Calculated properties

Compound & Space group & Method & Remark & Energy difference ΔE with respect to the P63/m phase [meV per atom] \\
\hline
γ-silicon nitride & Fd$\bar{3}$m & r2SCAN+rVV10 & doubtful: it includes the strain energy of another functional's geometry & 140.8 \\